First-principles data

VMnInF6(11-20) surface (#149), d_slab = 11.0 Å / DFT-PBEsol / net magnetic moment: 0.78 μB/atom
KGeH3 (#11) / N12-SX / theoretical smallest direct gap: 3.236 eV / hole mass (harmonic mean over directions): 1.054 m_e
In2GaP2Sb (I-4m2), (100) surface, 6.3 Å film / DFT (LDA) (remark: doubtful) / work function: 4.78 eV
NbVO4(001) surface (#88), d_slab = 5.1 Å / HISS / theoretical band gap: 3.05 eV
IrFe4, film with its surfaces parallel to the (110) planes, ~9 Å thick ({310} of the parent cubic lattice), outermost Fe replaced by Mo / DFT-PBEsol / mean distance to the nearest neighbour: 2.453 Å / height between the outermost atoms: 8.406 Å / distance from a replaced site to the nearest atom of the rest of the film: 2.426 Å
PdSc (#221), neutral scandium vacancy, 32-site supercell / DFT-PBEsol / density of states within about 0.4 eV of the Fermi level: 0.663 states/eV per atom
full-Heusler Co2CrGe(110) surface, d_slab = 8.0 Å / PBEsol+DMFT / largest lasting moment of a d shell in the paramagnet: 3.786 μB / largest instantaneous moment of a d shell: 3.973 μB
CuK3C4N4 (#161) / DFT-PBEsol / theoretical widest gap near the Fermi level: 4.221 eV / theoretical gap between filled and empty levels: 4.221 eV
Y3Pd2Al7 (R-3m) / PET-MAD-S 1.6 (machine-learned potential) / bulk modulus: 86 GPa
Bi2SnAu (#129) / DFT-r2SCAN / density of states within about 0.4 eV of the Fermi level: 0.512 states/eV per atom
anti-B-sesquioxide-type Mg3N2 (C2/m) / DFT-r2SCAN / lattice constant a: 13.24 Å / lattice constant b: 3.284 Å / lattice constant c: 8.076 Å
Ag8Sn3 (C2/m), Al substituting for Sn (next to 11 Ag and 1 Sn), 1 in 9 / DFT-r2SCAN / lattice constant a: 9.423 Å / lattice constant b: 4.208 Å / lattice constant c: 10.80 Å / mean distance from the doped site to its 12 nearest neighbours: 2.926 Å / change in volume per atom: -1.480 %
CaZrIr2 (P4/mmm) / DFT (LDA) (remark: doubtful: it includes the strain energy of another functional's geometry) / formation energy: -0.65 eV/atom
NiRuY2 (#123) / HSE12s / density of states within about 0.4 eV of the Fermi level: 0.337 states/eV per atom
CoZr2Si2(010) surface (#12), d_slab = 3.8 Å / HSE12s (remark: doubtful: it includes the strain energy of another functional's geometry) / surface energy: 2.56 J/m2
Al2NiIr2MnZr2 (#115), neutral iridium vacancy (site 2 of 2), 32-site supercell / DFT-r2SCAN / mean outward shift of the defect site's first shell of neighbours: -0.115 Å / largest shift of a host atom: 0.240 Å
SnAuPt6 (#123), gallium substituting for gold, sublattice concentration 1/4 / MS1 (remark: doubtful: it includes the strain energy of another functional's geometry) / substitution energy: -2.25 eV
ordered Sn0.375Ge0.625 (#42), antimony substituting for germanium (site 2 of 3), sublattice concentration 1/20 / DFT-r2SCAN / substitution energy: 0.35 eV
ZnSc3N2 (#194), indium substituting for zinc, sublattice concentration 1/8 / r2SCAN+SOC / density of states within about 0.4 eV of the Fermi level: 0.439 states/eV per atom
Zn2Co2Cr (#139), neutral hydrogen interstitial, 25-site supercell / DFT-PBEsol / density of states within about 0.4 eV of the Fermi level: 0.701 states/eV per atom
KBr3 (#2) / WC / theoretical smallest direct gap: 1.500 eV
NbHfPbBaO6 (#216) / PBEsol+DMFT / largest lasting moment of a d shell in the paramagnet: 0.373 μB / largest instantaneous moment of a d shell: 1.473 μB / mass enhancement of the quasiparticles: 1.353
CuAu2Pd2(110) surface (#12), d_slab = 10.6 Å / optB88-vdW (remark: doubtful: it includes the strain energy of another functional's geometry) / surface energy: 1.62 J/m2
NiSe4S2F2 (#8) / rev-vdW-DF2 / density: 4.310 g/cm³ / mean distance to the nearest neighbour: 2.085 Å / lattice constant a: 8.116 Å / lattice constant b: 11.56 Å / β of the conventional cell: 106.2 ° / mean distance from S to its 2 nearest neighbours: 2.240 Å
MgHgS2 (Pmc21) / DFT-PBEsol / mean electron effective mass: 0.16 m_e
AuCr4GeC2(11-20) surface (#187), d_slab = 5.8 Å / DFT-PBEsol / work function: 4.41 eV
Gd2CuO4 (I4/mmm) / DFT-r2SCAN / net magnetic moment: 2.00 μB/atom
TaZrO4(001) surface (#14), d_slab = 10.5 Å / DFT-HSE06 / ionization energy: 4.29 eV
SnNaF2Cl(001) surface (#11), d_slab = 7.7 Å / DFT-PBEsol / electron affinity: 2.45 eV
Ti2CO(110) surface (#141), d_slab = 4.5 Å / SCAN+rVV10 / density of states within about 0.2 eV of the Fermi level: 0.531 states/eV per atom
famatinite Cu3SbS4 (#121), tellurium substituting for antimony, sublattice concentration 1/4 / BEEF-vdW / density of states within about 0.4 eV of the Fermi level: 0.419 states/eV per atom
tetragonal CoMg2H5, neutral hydrogen vacancy (site 2 of 2), 32-atom cell, chemical potentials of the pure elements / DFT-PBEsol / formation energy: 1.15 eV